{"formula": "C2H10N2O5", "sg": "#18", "case": "+2.4% biaxial strain in the (100) plane, other dimensions held", "xc": "HSE06+D3", "calculated smallest direct gap [eV]": 5.152, "ΔE vs. the undeformed cell [meV atom⁻¹]": 1.407, "average in-plane stress (tensile positive) [GPa]": 1.704}
{"formula": "CoNiSi4", "sg": "#59", "xc": "DFT-PBEsol", "cell volume per atom [Å³/atom]": 12.6}
{"formula": "MoSSe", "sg": "#8", "xc": "GFN1-xTB (tight binding)", "remark": "doubtful: it relaxed to a cell whose proportions differ from the given one's by over 8%", "cell volume per atom [Å³/atom]": 18.8}
{"formula": "CoPdGeSi3", "sg": "#160", "xc": "DFT-PBEsol", "lowest optical phonon frequency at Γ (imaginary shown as negative) [cm^-1]": 77.23}
{"formula": "chalcopyrite lithium indium ditelluride", "xc": "DFT-PBEsol", "cell volume per atom [Å³/atom]": 32.4}
{"formula": "C23H12F3NO6Te4", "sg": "P-1", "xc": "r2SCAN+D3(BJ)", "remark": "doubtful", "electron band mass [m_0]": 4.28}
{"formula": "FeCoC", "sg": "#10", "case": "spins up-up-down-down", "xc": "DFT (r2SCAN)", "D(E) averaged from about 0.4 eV below to about 0.4 eV above EF [states/eV per atom]": 0.731, "largest local spin magnetic moment μ_spin [Bohr magnetons]": 2.216}
{"formula": "ordered MgPt2Al0.5Ga1.5", "sg": "#25", "xc": "DFT (r2SCAN)", "D(E) averaged from about 0.4 eV below to about 0.4 eV above EF [states/eV per atom]": 0.328, "ΔE relative to the Fmm2 configuration [meV atom⁻¹]": 0.747}
{"formula": "Ta3VRh2", "sg": "#42", "xc": "r2SCAN+rVV10", "D(E) averaged from about 0.2 eV below to about 0.2 eV above EF [states/eV per atom]": 0.784}
{"formula": "In3NAsSb", "sg": "#8", "case": "Cm order with 67% unlike pairs", "xc": "BEEF-vdW", "calculated energy band gap [eV]": 0.00}
{"formula": "TaCo", "sg": "#129", "xc": "BLYP", "D(E) averaged from about 0.2 eV below to about 0.2 eV above EF [states/eV per atom]": 1.286, "mean carrier speed at the Fermi energy [10⁵ m/s]": 2.309, "DOS spin polarization near EF [%]": -47.86, "largest local spin magnetic moment μ_spin [Bohr magnetons]": 0.554}
{"formula": "BaHfAs2O8", "sg": "#12", "xc": "hybrid DFT (HSE06)", "lattice parameter a [Å]": 8.729, "cell length b [Å]": 5.563, "lattice parameter c [Å]": 7.979, "theoretical density [g/cm^3]": 5.094, "⟨dNN⟩ [Å]": 1.800, "angle β between the conventional lattice vectors a and c [degrees]": 92.67}